Simulation summary

crystal & system & theory & V–F nearest-neighbour bond length for charge +3 [Å] & displacement of V from the lattice site in charge state +3 [Å] & V–F nearest-neighbour bond length for charge +2 [Å] & displacement of V from the lattice site in charge state +2 [Å] & V–F nearest-neighbour bond length for charge +1 [Å] & displacement of V from the lattice site in charge state +1 [Å] \\
\hline
tetragonal MgF$_2$ & vanadium on the magnesium site & DD-RSH-CAM & 1.73 & 0.00 & 1.79 & 0.00 & 1.92 & 0.00 \\